La3Ni13B2 (P6/mmm): theory against experiment

Lattice constant a: calculated: DFT-PBE 5.056 Å | experiment: 5.094 Å (298 K); 5.072 Å (298 K)
Lattice constant c: calculated: DFT-PBE 10.96 Å | experiment: 10.942 Å (298 K)